PdTe₂Se₃ (Pm, No. 6)
functional: r²SCAN
mean Te NN distance: 2.688 Å
mean Se NN distance: 2.565 Å